Calculated properties

hafnium tin antimonide Hf2SnSb3 (P-4m2, no. 115), (100)-plane biaxial strain: +1.5% by DFT-r2SCAN -> cell volume per atom 24 Å^3/atom